Relaxed structures from a DFT study of an adlayer of atomic N on Si/Ti-terminated Ti5Si3(0001)

They can include metastable forms and reference structures, such as a clean host or a free molecule. Learned potentials proposed many of the starting structures, and made any amorphous part.

A slab (N18Si36Ti54, net moment 0.8 μB), relaxed in rev-vdW-DF2 with the first 48 atoms held:
108
Lattice="12.894 0 0 -6.447 11.1665 0 0 0 22.5" pbc="T T F"
Si 6.447 0.807 6
Si 2.525 1.458 6
Si 10.369 1.458 6
Ti 0 1.858 6
Ti 4.838 2.793 6
Ti 8.056 2.793 6
Si 0 4.529 6
Si 3.922 5.18 6
Si 8.972 5.18 6
Ti 6.447 5.58 6
Ti -1.609 6.515 6
Ti 1.609 6.515 6
Si 6.447 8.251 6
Si -2.525 8.902 6
Si 2.525 8.902 6
Ti 0 9.303 6
Ti -4.838 10.237 6
Ti 4.838 10.237 6
Ti 4.298 0 7.276
Ti 8.596 0 7.276
Ti -2.149 3.722 7.276
Ti 2.149 3.722 7.276
Ti -4.298 7.444 7.276
Ti 4.298 7.444 7.276
Ti 1.609 0.929 8.552
Ti 11.285 0.929 8.552
Ti 6.447 1.864 8.552
Si 3.922 2.264 8.552
Si 8.972 2.264 8.552
Si 0 2.915 8.552
Ti 4.838 4.651 8.552
Ti 8.056 4.651 8.552
Ti 0 5.586 8.552
Si -2.525 5.987 8.552
Si 2.525 5.987 8.552
Si 6.447 6.637 8.552
Ti -1.609 8.373 8.552
Ti 1.609 8.373 8.552
Ti 6.447 9.308 8.552
Si -3.922 9.709 8.552
Si 3.922 9.709 8.552
Si 0 10.36 8.552
Ti 4.298 0 9.829
Ti 8.596 0 9.829
Ti -2.149 3.722 9.829
Ti 2.149 3.722 9.829
Ti -4.298 7.444 9.829
Ti 4.298 7.444 9.829
Si 6.416 0.8 10.924
Si 2.525 1.48 10.901
Si 8.983 5.158 10.863
Si 2.544 8.933 10.865
Si 0.006 4.456 11.042
Si 6.461 8.189 10.98
Si 10.291 1.498 11.108
Ti 4.866 2.821 11.146
Ti 7.945 2.851 11.108
Ti -1.546 6.535 11.094
Si -2.552 8.955 11.106
Ti -4.881 10.267 11.064
Ti 4.975 10.303 11.065
Ti -0.014 1.776 11.155
Si 3.836 5.252 11.159
Ti 1.485 6.623 11.154
Ti 6.455 5.502 11.438
Ti 0.026 9.351 11.437
N 0.179 0.059 12.293
Ti 2.138 3.58 12.447
N -0.01 7.468 12.418
Ti 4.125 0.323 12.523
N 6.425 3.587 12.48
Ti -2.254 3.917 12.503
Ti 8.744 7.185 12.461
Ti 3.964 7.956 12.797
Ti 2.495 10.62 12.776
N 3.917 2.451 12.946
N -2.329 6.109 12.995
N 4.526 10.008 13.018
N 7.242 6.375 13.229
N 0.651 10.551 13.244
Ti 6.538 9.389 13.39
Ti 6.712 1.613 13.45
Si 9.229 2.019 13.534
Ti -0.033 5.625 13.512
Si -3.733 9.531 13.479
Ti 11.492 0.73 13.556
Si 2.606 5.828 13.594
Ti -1.668 7.969 13.595
Ti 4.706 4.19 13.656
Si -0.054 2.984 13.811
Ti 1.379 0.65 13.888
Ti 7.558 4.267 14.029
Ti 1.107 8.088 14.123
Si 5.806 6.475 14.178
Si -0.731 10.264 14.217
N -1.191 4.234 14.307
N 2.743 8.98 14.29
N 5.157 0.689 14.428
N 5.34 8.084 14.462
Si 3.744 1.781 14.644
N -5.036 10.058 14.593
N 7.88 2.491 14.653
Si -2.636 5.293 14.651
N 1.293 6.31 14.713
N -0.109 1.517 14.751
Si 4.264 9.544 14.909
N 5.936 4.946 14.964
N -0.573 8.764 14.989

A slab (N18Si36Ti54, net moment 0.8 μB), relaxed in rev-vdW-DF2 with the first 48 atoms held:
108
Lattice="12.894 0 0 -6.447 11.1665 0 0 0 22.5" pbc="T T F"
Si 6.447 0.807 6
Si 2.525 1.458 6
Si 10.369 1.458 6
Ti 0 1.858 6
Ti 4.838 2.793 6
Ti 8.056 2.793 6
Si 0 4.529 6
Si 3.922 5.18 6
Si 8.972 5.18 6
Ti 6.447 5.58 6
Ti -1.609 6.515 6
Ti 1.609 6.515 6
Si 6.447 8.251 6
Si -2.525 8.902 6
Si 2.525 8.902 6
Ti 0 9.303 6
Ti -4.838 10.237 6
Ti 4.838 10.237 6
Ti 4.298 0 7.276
Ti 8.596 0 7.276
Ti -2.149 3.722 7.276
Ti 2.149 3.722 7.276
Ti -4.298 7.444 7.276
Ti 4.298 7.444 7.276
Ti 1.609 0.929 8.552
Ti 11.285 0.929 8.552
Ti 6.447 1.864 8.552
Si 3.922 2.264 8.552
Si 8.972 2.264 8.552
Si 0 2.915 8.552
Ti 4.838 4.651 8.552
Ti 8.056 4.651 8.552
Ti 0 5.586 8.552
Si -2.525 5.987 8.552
Si 2.525 5.987 8.552
Si 6.447 6.637 8.552
Ti -1.609 8.373 8.552
Ti 1.609 8.373 8.552
Ti 6.447 9.308 8.552
Si -3.922 9.709 8.552
Si 3.922 9.709 8.552
Si 0 10.36 8.552
Ti 4.298 0 9.829
Ti 8.596 0 9.829
Ti -2.149 3.722 9.829
Ti 2.149 3.722 9.829
Ti -4.298 7.444 9.829
Ti 4.298 7.444 9.829
Si 2.561 1.47 10.846
Si 8.981 5.186 10.859
Si 2.517 8.911 10.862
Si -0.003 4.483 10.999
Si 6.46 8.228 10.984
Ti 4.935 10.318 11.049
Si 6.483 0.694 11.095
Si 10.277 1.51 11.138
Ti 4.93 2.815 11.103
Ti 7.927 2.889 11.146
Si 3.87 5.252 11.111
Ti -1.577 6.53 11.076
Ti 1.505 6.571 11.108
Si -2.608 8.974 11.062
Ti -4.939 10.33 11.095
Ti -0.03 9.186 11.184
Ti 0.006 1.867 11.447
Ti 6.449 5.587 11.467
N -0.023 7.412 12.3
N 0.112 0.069 12.414
Ti 2.342 3.482 12.448
N 6.468 3.742 12.442
Ti 4.188 0.259 12.508
Ti 10.534 3.969 12.515
Ti -4.105 7.19 12.5
Ti 3.961 7.914 12.731
Ti 2.308 10.621 12.771
N 4.384 9.942 12.903
N 4.144 2.412 12.975
N -2.284 6.229 13.125
N 0.848 2.812 13.296
N 7.241 6.507 13.275
Ti -0.137 5.617 13.418
Ti 6.513 9.395 13.432
Si 2.608 5.786 13.542
Ti -1.59 8.172 13.486
Si -3.767 9.577 13.483
Ti 11.269 0.576 13.644
Ti 6.437 1.934 13.556
Si 9.07 2.013 13.564
Ti 4.777 4.256 13.664
Si -0.165 10.387 13.842
Ti 1.142 7.982 13.986
Ti 1.183 0.707 14.07
Ti 7.581 4.396 14.083
Si -0.62 2.809 14.176
Si 5.772 6.55 14.181
N 5.236 0.538 14.319
N 2.631 9.034 14.286
N -1.304 4.325 14.469
N 5.25 8.13 14.494
N 1.242 6.182 14.614
N -5.052 10.068 14.631
Si 3.854 1.671 14.663
N 7.818 2.614 14.693
Si -2.778 5.321 14.673
N -0.407 8.914 14.756
Si 4.172 9.552 14.832
N -0.434 1.325 15.005
N 5.928 5.047 14.999

A slab (N24Si36Ti54, net moment 0.9 μB), relaxed in rev-vdW-DF2 with the first 48 atoms held:
114
Lattice="12.894 0 0 -6.447 11.1665 0 0 0 22.5" pbc="T T F"
Si 6.447 0.807 6
Si 2.525 1.458 6
Si 10.369 1.458 6
Ti 0 1.858 6
Ti 4.838 2.793 6
Ti 8.056 2.793 6
Si 0 4.529 6
Si 3.922 5.18 6
Si 8.972 5.18 6
Ti 6.447 5.58 6
Ti -1.609 6.515 6
Ti 1.609 6.515 6
Si 6.447 8.251 6
Si -2.525 8.902 6
Si 2.525 8.902 6
Ti 0 9.303 6
Ti -4.838 10.237 6
Ti 4.838 10.237 6
Ti 4.298 0 7.276
Ti 8.596 0 7.276
Ti -2.149 3.722 7.276
Ti 2.149 3.722 7.276
Ti -4.298 7.444 7.276
Ti 4.298 7.444 7.276
Ti 1.609 0.929 8.552
Ti 11.285 0.929 8.552
Ti 6.447 1.864 8.552
Si 3.922 2.264 8.552
Si 8.972 2.264 8.552
Si 0 2.915 8.552
Ti 4.838 4.651 8.552
Ti 8.056 4.651 8.552
Ti 0 5.586 8.552
Si -2.525 5.987 8.552
Si 2.525 5.987 8.552
Si 6.447 6.637 8.552
Ti -1.609 8.373 8.552
Ti 1.609 8.373 8.552
Ti 6.447 9.308 8.552
Si -3.922 9.709 8.552
Si 3.922 9.709 8.552
Si 0 10.36 8.552
Ti 4.298 0 9.829
Ti 8.596 0 9.829
Ti -2.149 3.722 9.829
Ti 2.149 3.722 9.829
Ti -4.298 7.444 9.829
Ti 4.298 7.444 9.829
Si 2.569 1.47 10.85
Si 2.553 8.885 10.819
Si 8.97 5.202 10.889
Si 6.473 8.237 10.934
Si 6.443 0.798 11.028
Si -0.003 4.487 11.026
Si 3.828 5.256 11.018
Ti 4.937 10.314 11.047
Si 10.287 1.507 11.057
Ti 7.957 2.896 11.06
Ti -1.634 6.542 11.108
Ti 1.485 6.577 11.134
Si -2.615 8.988 11.132
Ti 4.92 2.883 11.176
Ti -4.932 10.327 11.174
Ti 6.434 5.55 11.289
Ti -0.004 9.203 11.308
Ti -0.013 1.865 11.367
N 6.479 3.778 12.266
N -0.085 7.356 12.342
N 0.039 0.078 12.353
Ti 2.421 3.386 12.526
Ti 10.573 3.922 12.461
Ti 4.076 0.328 12.605
Ti 8.573 7.278 12.562
Ti 3.885 7.858 12.87
Ti 2.414 10.398 12.864
N -2.376 6.078 13.007
N 4.449 9.869 12.954
N 6.847 6.539 13.078
N 0.578 9.969 13.06
N 4.233 2.499 13.199
N 0.849 2.789 13.343
Ti 6.374 2.103 13.413
Ti -0.194 5.601 13.427
Ti 6.408 9.329 13.417
Si 2.476 5.688 13.533
Ti 11.134 0.567 13.645
Si 8.979 2.309 13.562
Ti -1.831 7.97 13.674
N 9.242 0.662 13.987
Ti 0.989 0.772 13.993
Ti 7.454 4.571 13.989
N 4.071 6.117 13.964
Ti 0.989 8.04 14.049
Si -0.674 2.826 14.149
Si -3.947 9.872 14.072
N -3.624 8.202 14.198
Si -0.67 10.191 14.198
N 2.718 8.79 14.292
Si 5.674 6.546 14.418
N 2.951 0.379 14.452
N -1.362 4.321 14.483
N 5.534 0.646 14.56
N 7.696 2.812 14.612
Ti 4.476 4.09 14.633
Si -2.838 5.313 14.633
N 1.189 6.184 14.596
N 5.361 8.188 14.679
N -5.526 10.136 14.763
Si 4.094 1.554 14.909
N -0.611 1.35 14.981
N -0.603 8.679 15.006
Si 4.15 9.395 15.133
N 6.144 5.131 15.223
N 3.985 2.894 15.886

A slab (N24Si36Ti54, net moment 0.8 μB), relaxed in rev-vdW-DF2 with the first 48 atoms held:
114
Lattice="12.894 0 0 -6.447 11.1665 0 0 0 22.5" pbc="T T F"
Si 6.447 0.807 6
Si 2.525 1.458 6
Si 10.369 1.458 6
Ti 0 1.858 6
Ti 4.838 2.793 6
Ti 8.056 2.793 6
Si 0 4.529 6
Si 3.922 5.18 6
Si 8.972 5.18 6
Ti 6.447 5.58 6
Ti -1.609 6.515 6
Ti 1.609 6.515 6
Si 6.447 8.251 6
Si -2.525 8.902 6
Si 2.525 8.902 6
Ti 0 9.303 6
Ti -4.838 10.237 6
Ti 4.838 10.237 6
Ti 4.298 0 7.276
Ti 8.596 0 7.276
Ti -2.149 3.722 7.276
Ti 2.149 3.722 7.276
Ti -4.298 7.444 7.276
Ti 4.298 7.444 7.276
Ti 1.609 0.929 8.552
Ti 11.285 0.929 8.552
Ti 6.447 1.864 8.552
Si 3.922 2.264 8.552
Si 8.972 2.264 8.552
Si 0 2.915 8.552
Ti 4.838 4.651 8.552
Ti 8.056 4.651 8.552
Ti 0 5.586 8.552
Si -2.525 5.987 8.552
Si 2.525 5.987 8.552
Si 6.447 6.637 8.552
Ti -1.609 8.373 8.552
Ti 1.609 8.373 8.552
Ti 6.447 9.308 8.552
Si -3.922 9.709 8.552
Si 3.922 9.709 8.552
Si 0 10.36 8.552
Ti 4.298 0 9.829
Ti 8.596 0 9.829
Ti -2.149 3.722 9.829
Ti 2.149 3.722 9.829
Ti -4.298 7.444 9.829
Ti 4.298 7.444 9.829
Si 2.544 1.511 10.841
Si 2.553 8.908 10.842
Si 9.005 5.189 10.861
Si 6.464 0.76 11.07
Si 10.317 1.475 11.068
Ti 4.851 2.837 11.111
Si 0.025 4.492 11.062
Si 3.891 5.243 11.102
Ti -1.587 6.515 11.1
Si 6.497 8.187 11.089
Si -2.585 8.96 11.082
Ti 4.858 10.215 11.104
Ti 8.003 2.895 11.426
Ti 0.042 9.201 11.428
Ti -4.915 10.375 11.396
Ti 0.056 1.794 11.506
Ti 1.596 6.631 11.528
Ti 6.522 5.513 11.567
N 6.35 3.62 12.402
Ti -2.062 3.683 12.377
Ti 2.166 3.793 12.395
N -0.168 7.407 12.359
Ti 4.33 7.558 12.388
N 6.288 11.095 12.369
Ti 2.262 10.987 12.548
Ti 4.158 0.277 12.568
Ti -4.144 7.206 12.569
N 1.049 9.731 13.214
N 4.034 9.822 13.244
N -3.975 10.972 13.178
N 4.133 2.277 13.332
N 9.129 3.659 13.388
N -2.416 6.225 13.358
N 1.219 2.407 13.528
N 7.462 6.159 13.452
N 2.682 7.32 13.539
Ti 11.232 0.564 13.597
Ti 6.252 1.936 13.588
Ti 4.794 4.27 13.581
Ti -0.331 5.786 13.56
Ti -1.683 8.187 13.591
Ti 6.236 9.384 13.559
Si -4.056 9.364 13.908
Si -0.396 10.438 13.939
Si 8.852 1.976 13.951
Si -0.394 2.67 14.126
Si 2.12 5.788 14.141
Si 5.951 6.418 14.2
N -1.241 4.133 14.353
N 2.928 4.305 14.403
N 5.181 7.9 14.442
Si 2.806 2.553 14.529
Si -2.817 4.897 14.488
Si 3.599 8.636 14.526
Ti 1.221 0.528 14.785
Ti 7.594 4.35 14.795
Ti 1.068 8.265 14.801
N -0.682 1.248 15.041
N 7.454 2.323 14.953
N 0.755 6.289 15.036
N -0.773 9.072 14.973
N -5.402 9.727 14.952
N 5.726 4.994 15.094
N 2.514 1.416 15.697
N 8.988 5.033 15.724
N 2.483 8.965 15.699

A slab (N24Si36Ti54, net moment 0.8 μB), relaxed in rev-vdW-DF2 with the first 48 atoms held:
114
Lattice="12.894 0 0 -6.447 11.1665 0 0 0 22.5" pbc="T T F"
Si 6.447 0.807 6
Si 2.525 1.458 6
Si 10.369 1.458 6
Ti 0 1.858 6
Ti 4.838 2.793 6
Ti 8.056 2.793 6
Si 0 4.529 6
Si 3.922 5.18 6
Si 8.972 5.18 6
Ti 6.447 5.58 6
Ti -1.609 6.515 6
Ti 1.609 6.515 6
Si 6.447 8.251 6
Si -2.525 8.902 6
Si 2.525 8.902 6
Ti 0 9.303 6
Ti -4.838 10.237 6
Ti 4.838 10.237 6
Ti 4.298 0 7.276
Ti 8.596 0 7.276
Ti -2.149 3.722 7.276
Ti 2.149 3.722 7.276
Ti -4.298 7.444 7.276
Ti 4.298 7.444 7.276
Ti 1.609 0.929 8.552
Ti 11.285 0.929 8.552
Ti 6.447 1.864 8.552
Si 3.922 2.264 8.552
Si 8.972 2.264 8.552
Si 0 2.915 8.552
Ti 4.838 4.651 8.552
Ti 8.056 4.651 8.552
Ti 0 5.586 8.552
Si -2.525 5.987 8.552
Si 2.525 5.987 8.552
Si 6.447 6.637 8.552
Ti -1.609 8.373 8.552
Ti 1.609 8.373 8.552
Ti 6.447 9.308 8.552
Si -3.922 9.709 8.552
Si 3.922 9.709 8.552
Si 0 10.36 8.552
Ti 4.298 0 9.829
Ti 8.596 0 9.829
Ti -2.149 3.722 9.829
Ti 2.149 3.722 9.829
Ti -4.298 7.444 9.829
Ti 4.298 7.444 9.829
Si 2.538 1.481 10.848
Si 8.965 5.165 10.802
Si 2.548 8.903 10.84
Si 0.016 4.511 10.945
Si 6.425 0.777 11.027
Si 3.85 5.261 11.006
Ti -1.561 6.577 11.042
Si 6.472 8.228 10.979
Si 10.285 1.508 11.099
Ti 7.963 2.847 11.082
Ti 4.872 2.873 11.125
Ti 1.505 6.583 11.144
Si -2.604 8.965 11.062
Ti 4.947 10.302 11.094
Ti -4.948 10.354 11.101
Ti 6.443 5.445 11.318
Ti -0.037 1.881 11.411
Ti -0.018 9.233 11.408
N 6.465 3.617 12.225
N 0.079 0.092 12.383
N -0.001 7.42 12.379
Ti 4.075 0.312 12.496
Ti 2.364 3.461 12.48
Ti 10.355 4.047 12.708
Ti 3.945 7.853 12.841
N -2.117 6.084 12.872
Ti 8.732 6.597 12.893
Ti 2.435 10.406 12.918
N 4.503 9.845 12.993
N 4.171 2.606 13.148
N 6.778 6.223 13.107
N 0.747 2.858 13.204
N 0.577 10.114 13.175
Ti 6.198 1.975 13.402
Ti -0.108 5.579 13.381
Ti 6.536 9.419 13.431
Si 2.461 5.745 13.527
Si -3.824 9.751 13.602
Ti 11.233 0.518 13.744
Si 8.903 2.182 13.693
Ti -1.823 7.866 13.74
Ti 1.127 0.824 14.021
N 4.024 6.16 14.019
N -3.743 8.065 13.953
N 9.348 0.593 14.118
Ti 7.281 4.415 14.125
Ti 0.981 8.08 14.125
Si -0.686 2.823 14.159
Si -0.782 10.211 14.205
N 9.063 5.025 14.254
N 2.76 8.781 14.294
N 5.1 0.602 14.495
Si 5.651 6.465 14.452
N 7.498 2.553 14.622
N -1.244 4.335 14.582
N 1.186 6.245 14.626
N 5.508 8.154 14.629
Si 3.631 1.594 14.713
Ti 4.277 4.096 14.67
N -5.109 10.248 14.674
N -0.455 1.369 15.011
Si -2.37 5.605 15
N -0.649 8.732 15.035
Si 4.269 9.373 15.006
N 5.978 5.033 15.335
N 3.634 2.882 15.818

A slab (N24Si36Ti54, net moment 0.7 μB), relaxed in rev-vdW-DF2 with the first 48 atoms held:
114
Lattice="12.894 0 0 -6.447 11.1665 0 0 0 22.5" pbc="T T F"
Si 6.447 0.807 6
Si 2.525 1.458 6
Si 10.369 1.458 6
Ti 0 1.858 6
Ti 4.838 2.793 6
Ti 8.056 2.793 6
Si 0 4.529 6
Si 3.922 5.18 6
Si 8.972 5.18 6
Ti 6.447 5.58 6
Ti -1.609 6.515 6
Ti 1.609 6.515 6
Si 6.447 8.251 6
Si -2.525 8.902 6
Si 2.525 8.902 6
Ti 0 9.303 6
Ti -4.838 10.237 6
Ti 4.838 10.237 6
Ti 4.298 0 7.276
Ti 8.596 0 7.276
Ti -2.149 3.722 7.276
Ti 2.149 3.722 7.276
Ti -4.298 7.444 7.276
Ti 4.298 7.444 7.276
Ti 1.609 0.929 8.552
Ti 11.285 0.929 8.552
Ti 6.447 1.864 8.552
Si 3.922 2.264 8.552
Si 8.972 2.264 8.552
Si 0 2.915 8.552
Ti 4.838 4.651 8.552
Ti 8.056 4.651 8.552
Ti 0 5.586 8.552
Si -2.525 5.987 8.552
Si 2.525 5.987 8.552
Si 6.447 6.637 8.552
Ti -1.609 8.373 8.552
Ti 1.609 8.373 8.552
Ti 6.447 9.308 8.552
Si -3.922 9.709 8.552
Si 3.922 9.709 8.552
Si 0 10.36 8.552
Ti 4.298 0 9.829
Ti 8.596 0 9.829
Ti -2.149 3.722 9.829
Ti 2.149 3.722 9.829
Ti -4.298 7.444 9.829
Ti 4.298 7.444 9.829
Si 2.565 1.515 10.848
Si 9.025 5.192 10.869
Si 2.508 8.927 10.903
Si 6.473 0.749 11.009
Si 0.016 4.505 11.043
Si 10.303 1.441 11.066
Ti 4.878 2.765 11.141
Si 3.893 5.225 11.122
Ti -1.575 6.517 11.1
Si 6.495 8.178 11.107
Si -2.569 8.945 11.086
Ti 4.832 10.189 11.114
Ti -0.004 9.246 11.272
Ti 8.019 2.879 11.379
Ti -4.901 10.383 11.391
Ti 0.057 1.761 11.463
Ti 1.59 6.655 11.544
Ti 6.536 5.509 11.566
N -0.112 7.478 12.348
Ti -2.019 3.586 12.361
N 6.401 3.58 12.412
Ti 2.083 3.826 12.382
Ti 4.298 7.559 12.403
N 6.275 11.064 12.358
Ti 4.321 0.115 12.541
Ti 2.126 10.993 12.506
Ti -4.098 7.208 12.597
N 0.102 10.867 12.897
N -3.953 11.015 13.09
N 3.96 9.808 13.249
N 4.289 2.172 13.345
N 9.162 3.69 13.318
N 7.461 6.161 13.411
N -2.361 6.302 13.393
Ti 6.376 1.748 13.543
N 1.265 2.355 13.468
Ti 4.844 4.191 13.54
Ti 11.224 0.544 13.592
Ti -0.298 5.774 13.553
Ti -1.537 8.197 13.571
Ti 6.279 9.364 13.563
N 2.646 7.33 13.654
Si 8.95 1.981 13.896
Si -3.916 9.423 13.862
Si -0.355 2.646 14.088
Si 2.171 5.715 14.115
Si 5.95 6.389 14.175
N -1.217 4.118 14.312
N 2.981 4.219 14.336
Si -2.78 4.908 14.441
N 5.199 7.885 14.423
Si 2.904 2.462 14.452
Si 3.611 8.628 14.551
Si -0.769 10.566 14.583
Ti 1.256 0.509 14.719
Ti 7.628 4.313 14.73
N 7.547 2.297 14.9
N -5.303 9.702 14.893
N -0.651 1.23 15.012
N -0.474 8.941 15.027
N 5.753 4.95 15.052
N 0.824 6.07 15.116
Ti 1.147 7.978 15.26
N 2.547 1.372 15.649
N 9.01 5.013 15.669
N 2.588 8.953 15.808

A slab (N27Si36Ti54, net moment 0.8 μB), relaxed in rev-vdW-DF2 with the first 48 atoms held:
117
Lattice="12.894 0 0 -6.447 11.1665 0 0 0 22.5" pbc="T T F"
Si 6.447 0.807 6
Si 2.525 1.458 6
Si 10.369 1.458 6
Ti 0 1.858 6
Ti 4.838 2.793 6
Ti 8.056 2.793 6
Si 0 4.529 6
Si 3.922 5.18 6
Si 8.972 5.18 6
Ti 6.447 5.58 6
Ti -1.609 6.515 6
Ti 1.609 6.515 6
Si 6.447 8.251 6
Si -2.525 8.902 6
Si 2.525 8.902 6
Ti 0 9.303 6
Ti -4.838 10.237 6
Ti 4.838 10.237 6
Ti 4.298 0 7.276
Ti 8.596 0 7.276
Ti -2.149 3.722 7.276
Ti 2.149 3.722 7.276
Ti -4.298 7.444 7.276
Ti 4.298 7.444 7.276
Ti 1.609 0.929 8.552
Ti 11.285 0.929 8.552
Ti 6.447 1.864 8.552
Si 3.922 2.264 8.552
Si 8.972 2.264 8.552
Si 0 2.915 8.552
Ti 4.838 4.651 8.552
Ti 8.056 4.651 8.552
Ti 0 5.586 8.552
Si -2.525 5.987 8.552
Si 2.525 5.987 8.552
Si 6.447 6.637 8.552
Ti -1.609 8.373 8.552
Ti 1.609 8.373 8.552
Ti 6.447 9.308 8.552
Si -3.922 9.709 8.552
Si 3.922 9.709 8.552
Si 0 10.36 8.552
Ti 4.298 0 9.829
Ti 8.596 0 9.829
Ti -2.149 3.722 9.829
Ti 2.149 3.722 9.829
Ti -4.298 7.444 9.829
Ti 4.298 7.444 9.829
Si 2.541 1.462 10.846
Si 9.005 5.163 10.846
Si 2.532 8.923 10.851
Si 10.321 1.524 11.037
Si 6.443 0.743 11.06
Ti 4.842 2.808 11.113
Si 0.043 4.452 11.066
Si 3.906 5.25 11.087
Ti -1.572 6.486 11.11
Si 6.461 8.206 11.066
Si -2.543 8.929 11.062
Ti 4.831 10.278 11.1
Ti 0.076 1.798 11.429
Ti 8.015 2.861 11.534
Ti 6.526 5.476 11.473
Ti 1.611 6.595 11.506
Ti 0.047 9.172 11.512
Ti -4.935 10.324 11.54
N 6.276 11.143 12.327
Ti 8.674 0.035 12.38
N 6.316 3.628 12.357
Ti 2.261 3.678 12.379
Ti -2.077 3.753 12.391
N -0.103 7.318 12.359
Ti 4.203 0.224 12.677
Ti -4.088 7.184 12.663
Ti 4.188 7.733 12.651
N 4.005 9.88 13.138
N 4.02 2.369 13.157
N -2.338 5.948 13.161
N 7.5 6.011 13.292
N -3.948 10.9 13.319
N 2.576 7.105 13.363
Ti 11.216 0.696 13.507
N 9.153 3.562 13.546
Ti 4.795 4.359 13.541
Ti -0.255 5.62 13.537
N 1.27 9.793 13.482
N 1.26 2.39 13.556
Ti 6.115 2.021 13.69
Ti -1.577 7.95 13.702
Ti 6.083 9.535 13.729
Si -0.35 2.696 14.1
Si 2.142 5.644 14.133
Si 6.042 6.442 14.068
Si -4.331 9.435 14.122
Si -0.316 10.084 14.105
N 5.365 0.377 14.249
Si 8.578 2.046 14.151
N 5.328 7.914 14.242
N -3.378 8.098 14.243
N 9.403 0.601 14.414
N -1.211 4.104 14.447
Si 2.86 2.546 14.532
N 3.022 4.264 14.453
Si -2.78 4.849 14.53
Si 2.835 10.032 14.498
Ti 1.213 0.643 14.898
Ti 7.604 4.466 14.875
Ti 1.268 8.036 14.867
N -0.677 1.284 15.003
N 5.735 5.095 15.04
N 7.254 2.521 15.105
N 0.806 6.106 15.058
N -0.58 8.727 15.092
N -5.599 9.893 15.146
N 9.04 5.176 15.737
N 2.582 8.957 15.722
N 2.568 1.49 15.764

A slab (N27Si36Ti54, net moment 0.8 μB), relaxed in rev-vdW-DF2 with the first 48 atoms held:
117
Lattice="12.894 0 0 -6.447 11.1665 0 0 0 22.5" pbc="T T F"
Si 6.447 0.807 6
Si 2.525 1.458 6
Si 10.369 1.458 6
Ti 0 1.858 6
Ti 4.838 2.793 6
Ti 8.056 2.793 6
Si 0 4.529 6
Si 3.922 5.18 6
Si 8.972 5.18 6
Ti 6.447 5.58 6
Ti -1.609 6.515 6
Ti 1.609 6.515 6
Si 6.447 8.251 6
Si -2.525 8.902 6
Si 2.525 8.902 6
Ti 0 9.303 6
Ti -4.838 10.237 6
Ti 4.838 10.237 6
Ti 4.298 0 7.276
Ti 8.596 0 7.276
Ti -2.149 3.722 7.276
Ti 2.149 3.722 7.276
Ti -4.298 7.444 7.276
Ti 4.298 7.444 7.276
Ti 1.609 0.929 8.552
Ti 11.285 0.929 8.552
Ti 6.447 1.864 8.552
Si 3.922 2.264 8.552
Si 8.972 2.264 8.552
Si 0 2.915 8.552
Ti 4.838 4.651 8.552
Ti 8.056 4.651 8.552
Ti 0 5.586 8.552
Si -2.525 5.987 8.552
Si 2.525 5.987 8.552
Si 6.447 6.637 8.552
Ti -1.609 8.373 8.552
Ti 1.609 8.373 8.552
Ti 6.447 9.308 8.552
Si -3.922 9.709 8.552
Si 3.922 9.709 8.552
Si 0 10.36 8.552
Ti 4.298 0 9.829
Ti 8.596 0 9.829
Ti -2.149 3.722 9.829
Ti 2.149 3.722 9.829
Ti -4.298 7.444 9.829
Ti 4.298 7.444 9.829
Si 2.562 8.876 10.827
Si 2.515 1.471 10.853
Si 8.995 5.211 10.851
Si 10.381 1.473 11.039
Ti 4.789 2.858 11.066
Si -0.013 4.479 11.069
Si 3.858 5.254 11.06
Ti -1.619 6.546 11.126
Si 6.49 8.172 11.071
Si -2.564 8.983 11.082
Ti 4.89 10.199 11.116
Si 6.497 0.758 11.178
Ti 0.064 9.189 11.393
Ti 0.042 1.72 11.547
Ti 7.938 2.953 11.456
Ti 6.53 5.551 11.513
Ti -4.858 10.307 11.509
Ti 1.554 6.597 11.578
N 6.231 3.672 12.343
Ti 2.202 3.754 12.391
Ti -4.188 7.416 12.393
N -0.175 7.391 12.374
Ti 4.361 7.469 12.393
N 6.355 11.035 12.394
Ti 4.1 0.273 12.541
N 7.552 1.268 12.641
Ti 2.392 10.81 12.648
Ti 10.615 3.944 12.697
N -2.463 6.117 13.163
N 0.969 9.744 13.191
N 4.131 9.655 13.168
N 4.009 2.352 13.259
N 8.919 3.42 13.331
N 1.247 2.347 13.509
Ti 4.733 4.381 13.534
N 7.662 6.105 13.549
N 2.676 7.286 13.533
N -3.81 10.823 13.508
Ti -1.691 8.215 13.553
Ti 6.18 9.327 13.562
Ti 11.305 0.498 13.738
Ti 6.02 2.02 13.651
Ti -0.404 5.806 13.7
Si -0.464 10.456 13.94
Si 8.498 1.925 14.073
Si -0.34 2.646 14.12
Si 6.056 6.402 14.129
N 9.516 0.646 14.248
N -1.081 4.12 14.242
Si 2.062 5.802 14.181
Si -4.333 9.364 14.2
N 2.895 4.342 14.414
Si 2.777 2.601 14.547
Si 9.264 6.259 14.532
N 5.197 7.811 14.472
N -3.446 7.978 14.488
Si 3.624 8.556 14.522
Ti 1.056 8.319 14.793
Ti 1.236 0.591 14.927
Ti 7.613 4.326 14.867
N 5.743 4.989 15.026
N -0.781 9.099 14.968
N -0.604 1.3 15.124
N 7.194 2.367 15.084
N 0.733 6.355 15.098
N 7.206 9.823 15.104
N 8.947 5.184 15.745
N 2.509 8.973 15.666
N 2.531 1.539 15.786
